Simulation summary

With r²SCAN+rVV10, we obtain for W(CO)6 on hydroxylated wurtzite-phase ZnO(0001) carrying 5.6 μ-OH groups per nm² (molecular adsorbate, areal density 0.92 nm⁻²) (remark: the slab has an unscreened polarization field; a bond of the surface opens) a shortest bond from adsorbate O to surface Zn of 2.00 Å, a shortest bond from adsorbate C to surface O of 1.30 Å, a largest change in W-C bond length on adsorption of 0.227 Å and a largest change in C-O bond length on adsorption of 0.126 Å.